Relaxed structures from a DFT study of these cases:
- solid Tl(C12H28NP2S2) (C12H28NP2S2 has SMILES CC(C)P(=S)(N=P([S-])(C(C)C)C(C)C)C(C)C); molecular crystal
- gaseous Tl(C12H28NP2S2) (C12H28NP2S2 has SMILES CC(C)P(=S)(N=P([S-])(C(C)C)C(C)C)C(C)C)

They can include metastable forms, forms that only their symmetry keeps from distorting, and reference structures, such as a clean host or a free molecule. Many lattices were held, and may come from another functional.

The crystal (Tl(C12H28NP2S2)), relaxed in rev-vdW-DF2 with the lattice free:
{"group": "P-1", "cell": {"a": 8.272, "b": 9.141, "c": 13.254, "alpha": 108.77, "beta": 98.51, "gamma": 104.64}, "sites": [["C", "2i", 0.0063, 0.6072, 0.8574], ["C", "2i", 0.1081, 0.5528, 0.7732], ["C", "2i", 0.126, 0.7324, 0.9674], ["C", "2i", 0.1626, 0.0002, 0.3609], ["C", "2i", 0.1725, 0.8536, 0.2679], ["C", "2i", 0.1992, 0.0785, 0.7548], ["C", "2i", 0.2578, 0.165, 0.6789], ["C", "2i", 0.2601, 0.2454, 0.0861], ["C", "2i", 0.3321, 0.382, 0.0458], ["C", "2i", 0.3402, 0.0183, 0.7989], ["C", "2i", 0.3413, 0.1281, 0.4142], ["C", "2i", 0.4017, 0.1804, 0.1231], ["H", "2i", 0.0225, 0.4591, 0.695], ["H", "2i", 0.0457, 0.7597, 0.2262], ["H", "2i", 0.0564, 0.7643, 0.0316], ["H", "2i", 0.0708, 0.5008, 0.1304], ["H", "2i", 0.1132, 0.9592, 0.4237], ["H", "2i", 0.1559, 0.1436, 0.0195], ["H", "2i", 0.1598, 0.2092, 0.6437], ["H", "2i", 0.1691, 0.1625, 0.8251], ["H", "2i", 0.1795, 0.658, 0.7561], ["H", "2i", 0.1941, 0.846, 0.9584], ["H", "2i", 0.2029, 0.5023, 0.8053], ["H", "2i", 0.2244, 0.6836, 0.9974], ["H", "2i", 0.226, 0.8924, 0.2059], ["H", "2i", 0.2304, 0.4197, 0.0075], ["H", "2i", 0.2573, 0.7954, 0.3013], ["H", "2i", 0.2895, 0.0809, 0.61], ["H", "2i", 0.3031, 0.9594, 0.8562], ["H", "2i", 0.3416, 0.2291, 0.4873], ["H", "2i", 0.3507, 0.0801, 0.1502], ["H", "2i", 0.3687, 0.93, 0.7305], ["H", "2i", 0.3758, 0.2703, 0.7239], ["H", "2i", 0.3872, 0.1795, 0.355], ["H", "2i", 0.4034, 0.341, 0.984], ["H", "2i", 0.4226, 0.4902, 0.1149], ["H", "2i", 0.4345, 0.0717, 0.4406], ["H", "2i", 0.4601, 0.1348, 0.0546], ["H", "2i", 0.4605, 0.1217, 0.8424], ["H", "2i", 0.4954, 0.7217, 0.8082], ["N", "2i", 0.0591, 0.151, 0.2172], ["P", "2i", 0.006, 0.0912, 0.3124], ["P", "2i", 0.1556, 0.3128, 0.199], ["S", "2i", 0.0296, 0.7504, 0.5502], ["S", "2i", 0.3357, 0.5036, 0.3246], ["Tl", "2i", 0.2823, 0.5425, 0.5464]]}

A free molecule (12 C, 28 H, 1 N, 2 P, 2 S and 1 Tl atoms), relaxed in rev-vdW-DF2:
46
pbc="F F F"
H 3.632 0.301 2.308
H 3.443 -0.867 0.978
H 2.063 -0.509 2.045
H 2.638 2.552 2.208
H 0.984 1.984 1.872
H 1.769 3.144 0.776
H -0.302 2.514 -3.392
H -0.903 1.099 -2.49
H 0.518 0.936 -3.555
H 2.789 2.035 -2.829
H 2.817 3.084 -1.388
H 1.883 3.57 -2.819
H -2.028 -2.575 -2.805
H -0.628 -3.121 -1.851
H -0.677 -1.454 -2.475
H -3.709 -1.035 -1.876
H -2.535 0.214 -1.391
H -3.655 -0.473 -0.191
H -1.51 0.053 3.954
H -0.184 0.442 2.827
H -0.328 -1.205 3.496
H -3.365 -1.47 3.279
H -2.284 -2.75 2.672
H -3.54 -2.06 1.612
H 3.416 1.416 0.053
H 0.379 2.631 -0.987
H -2.518 -2.688 -0.331
H -2.34 0.147 1.596
N -0.029 0.042 0.009
S 2.342 -0.792 -1.903
S 0.271 -2.91 1.092
Tl 2.356 -3.338 -0.731
C 2.935 -0.068 1.538
C 1.942 2.259 1.406
C 0.003 1.605 -2.848
C 2.181 2.707 -2.202
C -1.289 -2.264 -2.049
C -3.034 -0.712 -1.067
C -0.898 -0.339 3.125
C -2.807 -1.821 2.396
C 2.526 1.082 0.615
C 0.933 1.982 -1.691
C -2.009 -1.814 -0.775
C -1.803 -0.749 1.961
P 1.343 0.489 -0.682
P -0.787 -1.276 0.509

A free molecule (12 C, 28 H, 1 N, 2 P, 2 S and 1 Tl atoms), relaxed in rev-vdW-DF2:
46
pbc="F F F"
H 0.08 4.117 -2.664
H -0.967 4.08 -1.229
H -1.468 3.235 -2.717
H 1.53 2.155 -3.284
H 0.008 1.29 -3.606
H 1.244 0.551 -2.551
H -0.04 3.393 0.981
H -0.067 1.927 1.995
H -1.186 3.274 2.334
H -2.193 0.406 1.982
H -3.496 0.736 0.807
H -3.241 1.831 2.196
H -2.327 -1.853 0.394
H -2.371 -3.534 0.994
H -1.812 -3.193 -0.662
H -0.987 -2.993 2.966
H -0.774 -1.281 2.522
H 0.648 -2.312 2.82
H 2.605 0.632 -0.19
H 3.295 -0.701 -1.159
H 4.073 -0.212 0.371
H 3.946 -2.59 1.201
H 3.084 -3.166 -0.249
H 2.389 -3.431 1.371
H 0.909 2.457 -0.907
H -2.33 2.836 0.099
H 0.147 -3.655 0.773
H 2.053 -0.956 1.647
N -0.078 -0.035 0.053
S -2.475 0.432 -1.931
S 0.805 -2.284 -1.976
Tl -1.453 -1.64 -3.527
C -0.606 3.483 -2.079
C 0.766 1.501 -2.833
C -0.697 2.701 1.53
C -2.733 1.202 1.447
C -1.804 -2.822 0.373
C -0.363 -2.293 2.387
C 3.103 -0.347 -0.134
C 2.95 -2.718 0.748
C 0.118 2.207 -1.639
C -1.757 2.056 0.631
C -0.375 -2.691 0.906
C 2.252 -1.361 0.637
P -0.979 1.044 -0.703
P 0.574 -1.481 -0.125
